Computed values

rev-vdW-DF2//r2SCAN+rVV10 run on bare (110) face of GaP, reaction As (adatom) + P (top layer) → As (top layer) + P (adatom) (incorporation of an adatom), 1.25 nm² cell (remark: not checked against measurements) finished: incorporation energy (negative = favorable) = 0.20 eV
HSE06-D3//r2SCAN+rVV10 run on SiH2Cl2 on GaN(10-10) with full OH coverage of the top Ga atoms and full H coverage of the top N atoms (one per atom), coverage 1.01 per nm², reacted: split into SiOH3Cl (with OH from the surface, unbound) and Cl (on Ga), 1 Si-Cl bond opened (remark: not checked against measurements; other products may be lower) finished: reactive adsorption energy relative to the gas-phase molecule (negative = exothermic) = -1.59 eV